At the r²SCAN level, the (001) facet of Mo₂Nb (space group I4/mmm, No. 139) (9.5 Å film) shows a specific surface energy of 4.0 J/m². At the HSE06 level, the (010) surface of Cd4HgSeTe4 (space group Cm) (6.8 Å film) shows a specific surface energy of 0.2 J/m². At the r²SCAN level, the (010) facet of Y₂CaTe₃ (space group Immm, No. 71) (12.2 Å film) shows a specific surface energy of 0.4 J/m². According to r²SCAN, the (110) facet of ZnAu₂Ni (space group P4mm, No. 99) (8.1 Å film) has a specific surface energy of 1.2 J/m². According to PET-OMAD-S (machine-learned potential), the (100) surface of YTaAl (space group P4/nmm) (6.1 Å film) has a specific surface energy of 1.6 J/m². According to PET-OMat-S (machine-learned potential), the (100) facet of Fe₂La₃N₃P₂ (space group I4/mmm, No. 139) (7.5 Å film) has a specific surface energy of 1.5 J/m². At the HISS level, the (100) facet of HgCdSSe (space group Pmn2₁, No. 31) (4.2 Å film) (remark: doubtful: it includes the strain energy of another functional's geometry) shows a specific surface energy of 0.2 J/m². At the r²SCAN level, the (010) facet of AlCuAg (space group P2₁/m, No. 11) (11.0 Å film) shows a specific surface energy of 1.0 J/m². At the LDA level, the (001) facet of AlCu₂ (space group Cmcm, No. 63) (10.6 Å film) (remark: doubtful: it includes the strain energy of another functional's geometry) shows a specific surface energy of 1.5 J/m². At the PBEsol level, the (100) facet of GaMgAs (space group C2, No. 5) (7.4 Å film) shows a specific surface energy of 0.5 J/m². According to AM05, the (001) facet of MoW₆ (space group Fmmm, No. 69) (15.6 Å film) (remark: doubtful: it includes the strain energy of another functional's geometry) has a specific surface energy of 3.7 J/m². According to PET-OMat-S (machine-learned potential), the (100) surface of TaW2Mo8 (space group C2/m) (11.2 Å film) has a specific surface energy of 3.4 J/m².